h-boron nitride, Si-on-B substitution (Si_B), at the measured lattice, charge 0, spin 1/2, about C3v symmetry, nucleus: N with 3 B at 1.45 Å, 3.08 Å from the atom with the most spin
functional: PBEsol on HSE06 geometries
a_iso(¹⁴N): 14.8 MHz
¹⁴N dipolar HFCC A_dip (A∥ = A_iso + 2A_dip): 3.48 MHz
¹⁴N quadrupole coupling constant e²qQ/h: 0.08 MHz
integrated spin magnetization in the atom's Voronoi volume: 0.082 electrons